HSE06@PBE run on ordered Na0.5Li0.5TaO3 [#155], +3% [1-100] uniaxial strain finished: calculated band gap = 4.69 eV
PBE0@PBE run on AlAs3In2 [#119], lattice parameters set to In2AlP3 values finished: calculated band gap = 2.36 eV
DFT-HSE06 run on ordered Cd0.8Hg0.2Se [#119], +2% (100) biaxial strain finished: calculated band gap = 0.96 eV
BLYP run on LaAgO2 [P63/mmc], at 10 GPa finished: calculated band gap = 3.12 eV